First-principles data

compound, space group, case, measured, method, result
ScGaO3, Cm, -, -, PBE, cell length a 12.01 Å; unit cell dimension b 3.134 Å; lattice parameter c 6.465 Å; crystal density 4.634 g/cm³; average distance from each atom to its closest neighbor 1.965 Å; β angle of the conventional unit cell 106.6 deg
AlF3, Pm-3m, "+1.5% biaxial strain in the (111) plane, other dimensions held", unstrained AlF3 (R-3c): refractive index 1.38 (at 589 nm), PBEsol, wavenumber of the lowest-lying optical phonon at the Brillouin zone centre (negative if imaginary) 212.7 1/cm; average ε_∞ 1.914; long-wavelength refractive index n_∞ averaged over polarisation directions 1.384; signed birefringence (n_ε − n_ω) -0.003
Zn3MgS2Se2, P3m1, -0.75% uniaxial strain along [0001], -, MACE-MPA-0 (machine-learned potential), strain energy per atom 0.372 meV atom⁻¹; axial stress under uniaxial loading (tensile positive) -0.695 GPa
InZnSiN3, Cc, -, -, r²SCAN, m_e* 0.25 m0